C interstitial at SiO<sub>2</sub>/4H-SiC interfaces on the two polar faces, 1.0 Å into the amorphous SiO2 from interface 1, the Si face, (0001), of 4H-SiC against SiO2, bonded to 1 H + 1 O + 1 Si at charge +2, bonded to 1 O + 3 Si at charge -2 by HISS (remark: one site in one model; the defect moves or rebonds away from this site; the same calculation in HSE06 missed its lab check) -> +2/0 trap level above the valence band edge of 4H-SiC 0.53 eV